Calculated properties

beta-Si3N4 [P63/m], C on N's site next to P on Si's site, charge 0, on the N site with 3 Si at 1.73 to 1.74 Å | r2SCAN meta-GGA (remark: such values missed their lab check) | initial-state N 1s core-level binding-energy shift relative to the perfect crystal (single atom 2.1 Å from the defect center, lower value of the 2 inequivalent sites at that distance) 0.66 eV | initial-state chemical shift of the nitrogen 1s binding energy, referenced to the perfect lattice, for the atom with the higher value of 2 distinct kinds lying 2.1 Å from the centre of the defect 0.72 eV | initial-state N 1s core-level binding energy shift relative to the pristine crystal for an atom 2.2 Å from the defect center 0.75 eV | initial-state Si 2p core-level binding energy shift relative to the pristine crystal for an atom 2.3 Å from the defect center -0.59 eV | initial-state Si 2p core-level binding energy shift relative to the pristine crystal for an atom 2.4 Å from the defect center -0.59 eV | initial-state N 1s core-level shift (CLS) in binding energy vs. pristine bulk, mean over 2 atoms 3.0 Å from the defect centre -0.16 eV
amorphous In-Zn-O with In:Zn = 1:1, Zn atom (bonded to 4 O; 3.67 Å from the defect) at an O vacancy holding one H (charge +1; as H on metal; the missing O was bonded to 4 In; nearest metals In at 2.1 Å, In at 2.2 Å, In at 2.2 Å, In at 2.4 Å and Zn at 3.5 Å) | r2SCAN meta-GGA (remark: such values missed their lab check; a learned potential made the glass) | zinc-67 quadrupolar coupling C_Q 22.2 MHz | electric-field-gradient (EFG) asymmetry η 0.82